First-principles data

1. C4H6N2Se3 (P21/c): rVV10 (remark: without LO-TO splitting) ω_max(Γ) 3096 cm⁻¹
2. Sr6FeCoC8 (P-1, #2): PET-OMat-S (machine-learned potential) (remark: without LO-TO splitting) ω_max(Γ) 1612 cm⁻¹
3. Ti7CoCu8 (Pmm2, #25): EAM (force field) (remark: without LO-TO splitting) ω_max(Γ) 303 cm⁻¹
4. CsCdP3O6 (R3, #146): MACE-MPA-0 (machine-learned potential) (remark: without LO-TO splitting) ω_max(Γ) 1013 cm⁻¹